Simulation summary

Task: estimate the DFT (LDA) result for a bilayer of SnSSe (S-Sn-Se from the bottom) in AbC CbA stacking (sites lettered from the bottom, anions in capitals) (remark: not checked against measurements).
Answer: E − E(AbC AcB) 86.93 meV per unit cell, perpendicular distance between facing atomic planes of neighbouring layers 3.697 Å and electrostatic potential offset between vacuum plateaus (top minus bottom) 600.5 mV

Task: estimate the r2SCAN+rVV10 result for the etch step (*Si)2(*SiH)SiH + H2O2(g) → (*Si)(*SiH)SiH(OH) + *Si(OH) (H2O2 breaking the Si-Si back bond; biaxially strained by -2%) on Si(100)-2×1 with the dangling bond of every dimer atom saturated by one H (1.14 nm² cell) (remark: not checked against measurements).
Answer: energy of the product state with respect to the non-interacting reactants -4.00 eV

Q: What does one-shot HSE06 on r2SCAN+rVV10 orbitals and geometries give for a Pca2_1 HfO₂ (101) slab in vacuum (8 cation layers) (polar axis c, at -1.5% biaxial strain, bare) (remark: not checked against measurements)?
A: The E_bulk(parent crystal, same strain) − E_bulk(monoclinic P21/c, unstrained) is 94.5 meV per cation.

Task: estimate the DFT-r2SCAN result for Ar trapped at a vacancy in Ir [Fm-3m] (Ar next to 12 Ir).
Answer: Bader charge on Ar -0.08 e and Ar Bader volume 12.6 Å³

Task: estimate the RPBE//rev-vdW-DF2 result for Rh(acac)(cod) adsorbed on Rh(211) (acac: acetylacetonate, cod: 1,5-cyclooctadiene) (remark: the same calculation in rev-vdW-DF2 missed its lab check).
Answer: energy of adsorption (negative = exothermic) -0.16 eV

Q: What does r2SCAN on r2SCAN+rVV10 geometries give for a freestanding (111)-oriented cubic fluorite CeO₂ (Fm-3m) film 5 cation layers thick (with 3 HCl taken up on each face per 51 Å² cell) (remark: not checked against measurements)?
A: The E_surf (mean of both faces, relative to the crystal and free HCl at 0 K) is -0.15 J m⁻², the ΔE vs. bulk cubic (Fm-3m) fluorite plus isolated HCl at 0 K is -47.5 meV per cation and the [E(slab + n HCl) − E(bare slab) − n E(HCl)]/n is -1.053 eV.

Task: estimate the r2SCAN+rVV10 + harmonic transition-state theory on rescaled r2SCAN geometries and vibrations result for diffusion of interstitial Ar in trinickel silicide [No. 221] (at rest Ar takes a site of Si and pushes that atom out, under 1 bar of Ar, as if the solution stayed dilute and no compound formed) (remark: not checked against measurements; the lowest interstitial has a host atom off its site, which may take a high barrier to reach; in the undisturbed crystal it would dissolve less, bind to vacancies more strongly and perhaps move faster; the small cell strains the interstitial, raising its energy; the small cell strains the saddle, raising its energy; reaching this path from the most stable site may cost more).
Answer: log10 permeability in atoms/(m·s) at 100 °C -154.6, log10 permeability in atoms/(m·s) at 400 °C -78.9 and log10 permeability in atoms/(m·s) at 800 °C -43.7

Task: estimate the r2SCAN+rVV10 result for the ligand transfer F* + CH3COCl → Cl* + CH3COF, which hands Cl to a top Al atom (originally bonded to 3 O and 3 F) on fluorinated α-Al₂O₃ (0001) surface with an F coverage of 15.3 nm⁻² (1.37 nm² cell) (remark: a surface atom is also pulled from its site; the product has a lower form).
Answer: ZPVE correction to ΔE_rxn (separated products relative to separated reactants) -0.01 eV

Task: estimate the harmonic transition-state theory on optB88-vdW//rev-vdW-DF2 result for the step RuCl₂(CO)₃(ad) + Al(ad) → RuCl(CO)₃(ad) + AlCl(ad) on the Al/Ru termination of RuAl(110) (remark: the same calculation in rev-vdW-DF2 missed its lab check on barriers).
Answer: common logarithm of the rate constant of the forward reaction in s⁻¹ per site, at 200 °C and unit coverages 9.0, common logarithm of the rate constant of the forward reaction in s⁻¹ per site, at 300 °C and unit coverages 9.7, common logarithm of the rate constant of the forward reaction in s⁻¹ per site, at 400 °C and unit coverages 10.2 and common logarithm of the rate constant of the back reaction in s⁻¹ per site, at 300 °C and unit coverages 0.5

Q: What does HSE06 on r2SCAN+rVV10 geometries give for a slab model of the tetragonal ZrO₂ (001) surface (P42/nmc, free-standing, 6 cation layers) (indexed on a 3.6 × 3.6 × 5.2 Å cell, with 2 × (O replaced by NH) on each face per 26 Å² cell) (remark: not checked against measurements; the bare film is only metastable; sensitive to the arrangement of H)?
A: The ionisation potential shift relative to the clean slab (measured from the bulk valence band maximum, averaged over the two faces) is -2.05 eV.

Q: What does r2SCAN+rVV10 give for a Ge dangling bond bonded to two O atoms and one Ge atom near the interface between GeO₂ and Ge(001) in model 2 (1.1 Å into the amorphous GeO2 from interface 1, total charge 0, reaction: Ge• + HCl → Ge-Cl + H) (remark: one path at one site in one model; the released atom ends up bonded, not free; may include a change elsewhere in the stack; not checked against measurements)?
A: The transition-state energy, E_TS, with the bare neutral dangling bond and HCl in the gas phase as the energy zero is 0.12 eV.

Q: What does r2SCAN on r2SCAN+rVV10 geometries give for 2H-MoTe2 (P63/mmc) with V on 2% of the Mo sites (2.6×10²⁰ cm⁻³) (bulk layered crystal, periodic array of neutral dopants, at the undoped r2SCAN+rVV10 lattice, no spin-orbit coupling) (remark: not checked against measurements)?
A: The spectral weight of the unfolded band at the Fermi surface is 70 %, the V band character at E_F is 8.6 % and the wavefunction weight of the undoped band on the replaced atom at k_F is 1.4 %.

Q: What does DFT-HSE06 give for the Sc-vacancy pair (Sc_Si–V_Si) in 4H-carborundum (on the hexagonal site of Si and the quasi-cubic site of Si, net spin 3 μB at charge -2 and 2 μB at charge -3) (remark: the same atoms are lower as another defect; the spin is unsure; the pair isn't bound at some charges; such energies were too low in their lab check)?
A: The vertical photoluminescence energy for electron capture at charge -2 is 0.13 eV, the E_abs for electron photoemission to the conduction band from q = -3 (vertical) is 0.90 eV, the vertical emission energy for radiative hole capture at charge state -3 is 2.24 eV and the vertical valence-band-to-defect transition energy, initial charge -2 is 3.01 eV.

Task: estimate the harmonic transition-state theory on RPBE//rev-vdW-DF2 result for AlH(CH₃)₂Cl(a) → AlH(CH₃)Cl(a) + CH₃(a) at the Al-terminated Ni₂Al₃(101̄1) surface.
Answer: log10 k_fwd (s⁻¹) at 200 °C 7.1, log10 k_fwd (s⁻¹) at 300 °C 7.9, log10 k_fwd (s⁻¹) at 400 °C 8.4 and common logarithm of the rate constant of the back reaction in s⁻¹ per site, at 300 °C and unit coverages 3.2

Q: What does HISS give for the Si_2O≡Si• dangling bond with added OH, near the Al₂O₃/Si(001) interface (0.6 Å into the Si from interface 1, the upper (001) face of Si against Al2O3) (remark: one site in one model; the site was built around H, so may be tight; a lower structure may be missing; not checked against measurements)?
A: The E_bind (>0 = bound) relative to free OH•, charge 0 before and after is 5.05 eV, the E_b(OH) relative to the isolated OH radical, E_b > 0 if bound, E_F = E_V of Si is 4.38 eV, the energy released on binding a free OH radical, Fermi level at the middle of the Si band gap is 5.05 eV and the OH binding energy vs. the free radical, positive when bound, E_F at the Si CBM is 4.93 eV.

Q: What does RPBE give for Ge substituting for Al at the Σ5 (310)[001] symmetric tilt grain boundary in CsCl-type RhAl (one solute atom per 0.84 nm²) (remark: not checked against measurements)?
A: The E_seg,min (from a substitutional site in bulk RhAl, negative if bound) is -0.67 eV.

Q: What does optB88-vdW//rev-vdW-DF2 give for CH₃C(CH₂)CH₂ on the (101) face of Al/Cu-terminated θ-CuAl₂ (remark: the same calculation in rev-vdW-DF2 missed its lab check; the surface itself rearranges)?
A: The formation energy relative to CH₄(g) and H₂(g) is 3.00 eV.

Task: estimate the r2SCAN+rVV10 result for the Mo/o-HfO₂/Mo stack in short circuit ((001)-oriented Pca2_1 film, (110)-oriented metal) (8 cation planes thick, bcc Mo strained to fit the film, abrupt single-domain model, polarization counted from cubic fluorite, polarized from bottom to top, with one O moved from the film's outermost layer into the electrode at the top interface, one per 79 Å², neutral cell) (remark: not checked against measurements).
Answer: Bader electron transfer from the defect to the bottom electrode atoms 0.03, number of electrons donated by the defect to the top electrode's own atoms (Bader analysis) -0.68, net Bader charge of the moved O -1.15 e and distance the moved O sits past the electrode's first metal plane 1.04 Å

Q: What does PBE0-D3(BJ)//ωB97X-D3(BJ) give for the gas-phase ion-pair formation e⁻ + Bi(NMe2)3 → Bi(NMe2)2⁻ + NMe2⁺ (rearranged) + e⁻ (remark: not checked against measurements)?
A: The thermochemical onset at 0 K is 6.49 eV.

Task: estimate the RPBE result for Co_Si at the (211) twin boundary in C11b MoSi₂ (one solute atom per 0.85 nm²) (remark: not checked against measurements).
Answer: change in ideal work of separation per segregant atom, Rice-Wang thermodynamic model, segregant remaining at its as-fractured site (negative if embrittling) 1.87 eV

Task: estimate the DD-r2SCAN result for the Al-C pair (Al_Ge–C_Ge) in germanium-I (in its lowest form at each charge).
Answer: triply degenerate eigenvalue of the elastic dipole tensor (q = -1, E_F = E_v, > 0 for dilatation of the crystal) -12.0 eV

Task: estimate the rev-vdW-DF2//r2SCAN+rVV10 result for the etch step Cl(g) → Cl (on the site's own Si), with the surface's Ge-Si parted (the first reaction of Cl• near the Si-Si back bond of (*Ge)(*Si)SiCl2; once the site has reacted with 1 Cl2) on 2×1-reconstructed Si₀.₅Ge₀.₅(100) surface, one Cl per dimer atom (1.22 nm² cell) (remark: not checked against measurements; includes the strain of a crowded layer; one random arrangement of the alloy; without the halogen atom's spin-orbit coupling).
Answer: adsorption energy of the reactant in the initial state, negative when bound -0.49 eV and reaction energy ΔE_r from the isolated reactants to the product -2.26 eV

Q: What does DFT-HSE06 give for the Ge-Cu pair (Ge_Si–Cuᵢ) in α-quartz silicon(IV) oxide (charge +2, spin 1/2, about C1 symmetry, nucleus: O with 1 Si at 1.68 Å, 1 Ge at 1.81 Å and 1 Cu at 1.88 Å, 1.88 Å from the atom with the most spin)?
A: The oxygen-17 hyperfine interaction tensor eigenvalue closest to zero is -20.6 MHz, the oxygen-17 hyperfine interaction tensor eigenvalue with the middle absolute value is -20.9 MHz, the ¹⁷O HFC principal value A_ii (greatest in magnitude) is -54.5 MHz and the core-polarization contribution to the ¹⁷O isotropic hyperfine coupling constant is 8.04 MHz.

Task: estimate the HSE06 on r2SCAN geometries result for a Zn atom (bonded to 3 O and 1 H; to 4 O without the defect; 1.78 Å from the defect) at an O vacancy holding one H (charge +1; as H on metal; the missing O was bonded to 1 In and 3 Zn; nearest metals Zn at 2.0 Å, Zn at 2.1 Å, In at 2.4 Å, Zn at 2.8 Å and Zn at 3.4 Å) in amorphous In-Zn oxide (In:Zn = 1:3) (remark: such values missed their lab check; a learned potential made the glass).
Answer: nuclear quadrupole coupling constant C_Q of ⁶⁷Zn 51.4 MHz